Calculated properties

Q: What does r²SCAN with HSE06 band edges give for Ho on Ga's site in GaAl3N4 [Cm]?
A: The unpaired electrons outside 4f shells (charge +1) is 1 and the unpaired electrons outside 4f shells (charge 0) is 0.00.